r2SCAN meta-GGA run on Sc2Pt3Si5 [Ibam] finished: reflectance (450 nm) = 49 %, reflectance (550 nm) = 49 %, reflectance (633 nm) = 51 %, reflectance (650 nm) = 51 %
r2SCAN meta-GGA run on Ti₅Si₃B [P6₃/mcm] finished: reflectance (450 nm) = 48 %, reflectance (550 nm) = 51 %, reflectance (633 nm) = 51 %, reflectance (650 nm) = 51 %
r2SCAN meta-GGA run on NbW₂Mo₈ [C2/m] finished: reflectance (450 nm) = 59 %, reflectance (550 nm) = 58 %, reflectance (633 nm) = 61 %, reflectance (650 nm) = 61 %
r2SCAN meta-GGA run on Y₂PtSe [R3̄m] finished: reflectance (450 nm) = 21 %, reflectance (550 nm) = 24 %, reflectance (633 nm) = 38 %, reflectance (650 nm) = 40 %
r2SCAN meta-GGA run on Ni₄Cu [Immm] finished: reflectance (450 nm) = 65 %, reflectance (550 nm) = 67 %, reflectance (633 nm) = 69 %, reflectance (650 nm) = 69 %
r2SCAN meta-GGA run on B20 PtAl [P2₁3] finished: reflectance (450 nm) = 50 %, reflectance (550 nm) = 48 %, reflectance (633 nm) = 50 %, reflectance (650 nm) = 51 %
r2SCAN meta-GGA run on Mg2Pt5B [I4mm] finished: reflectance (450 nm) = 52 %, reflectance (550 nm) = 60 %, reflectance (633 nm) = 59 %, reflectance (650 nm) = 59 %
r2SCAN meta-GGA run on Y₃Mg₃RhAu₂ [P6̄2m] finished: reflectance (450 nm) = 50 %, reflectance (550 nm) = 59 %, reflectance (633 nm) = 59 %, reflectance (650 nm) = 58 %
r2SCAN meta-GGA run on CuInSn4 [C2/c] finished: reflectance (450 nm) = 80 %, reflectance (550 nm) = 80 %, reflectance (633 nm) = 81 %, reflectance (650 nm) = 81 %
r2SCAN meta-GGA run on CaLa₂Pd₄Ga₂ [C2/m] finished: reflectance (450 nm) = 43 %, reflectance (550 nm) = 51 %, reflectance (633 nm) = 57 %, reflectance (650 nm) = 59 %
r2SCAN meta-GGA run on BaAgZnGe₂ [I4̄m2] finished: reflectance (450 nm) = 48 %, reflectance (550 nm) = 47 %, reflectance (633 nm) = 47 %, reflectance (650 nm) = 47 %
r2SCAN meta-GGA run on Li₅Mg₂Ag₅ [C2/m] finished: reflectance (450 nm) = 70 %, reflectance (550 nm) = 83 %, reflectance (633 nm) = 87 %, reflectance (650 nm) = 88 %
r²SCAN+rVV10 run on CuSBr [P3̄m1] finished: reflectance (450 nm) = 10 %, reflectance (550 nm) = 5 %, reflectance (633 nm) = 65 %, reflectance (650 nm) = 72 %
r2SCAN meta-GGA run on Pt₂TiSi [Cmcm] finished: reflectance (450 nm) = 54 %, reflectance (550 nm) = 56 %, reflectance (633 nm) = 55 %, reflectance (650 nm) = 55 %
r2SCAN meta-GGA run on La₂Rh₂H₅ [Imma] finished: reflectance (450 nm) = 31 %, reflectance (550 nm) = 29 %, reflectance (633 nm) = 36 %, reflectance (650 nm) = 38 %
r2SCAN meta-GGA run on pyrite-type iridium oxide finished: reflectance (450 nm) = 19 %, reflectance (550 nm) = 18 %, reflectance (633 nm) = 30 %, reflectance (650 nm) = 33 %
r2SCAN meta-GGA run on SrAuIn₃ [I4mm] finished: reflectance (450 nm) = 61 %, reflectance (550 nm) = 57 %, reflectance (633 nm) = 63 %, reflectance (650 nm) = 63 %
r2SCAN meta-GGA run on ordered LaGe₀.₅Si₁.₅ [Pmm2] finished: reflectance (450 nm) = 52 %, reflectance (550 nm) = 58 %, reflectance (633 nm) = 61 %, reflectance (650 nm) = 62 %
r2SCAN meta-GGA run on Sc3ZrO6 [P21/m] finished: reflectance (450 nm) = 8 %, reflectance (550 nm) = 17 %, reflectance (633 nm) = 19 %, reflectance (650 nm) = 20 %
r2SCAN meta-GGA run on LaRhGa₂Al₄ [P4/mmm] finished: reflectance (450 nm) = 49 %, reflectance (550 nm) = 51 %, reflectance (633 nm) = 55 %, reflectance (650 nm) = 55 %
r2SCAN meta-GGA run on YPtP [P63/mmc] finished: reflectance (450 nm) = 36 %, reflectance (550 nm) = 40 %, reflectance (633 nm) = 40 %, reflectance (650 nm) = 41 %
r2SCAN meta-GGA run on Y5ZrRh6 [Immm] finished: reflectance (450 nm) = 33 %, reflectance (550 nm) = 41 %, reflectance (633 nm) = 51 %, reflectance (650 nm) = 54 %
r2SCAN meta-GGA run on W₂Ga₂Al₇ [C2/m] finished: reflectance (450 nm) = 50 %, reflectance (550 nm) = 50 %, reflectance (633 nm) = 48 %, reflectance (650 nm) = 49 %
r2SCAN meta-GGA run on CaRhGeSi₂ [I4mm] finished: reflectance (450 nm) = 51 %, reflectance (550 nm) = 52 %, reflectance (633 nm) = 61 %, reflectance (650 nm) = 62 %